Simulation summary

Task: estimate the PET-OMAD-S (machine-learned potential) result for SrCa2Zn2Ga2 (space group R-3m).
Answer: G_VRH 22.25 GPa, aggregate Young's modulus Y (VRH) 53.91 GPa, stiffness matrix element C11 88.66 GPa, stiffness matrix element C12 19.48 GPa, stiffness matrix element C13 22.65 GPa and stiffness matrix element C33 25.56 GPa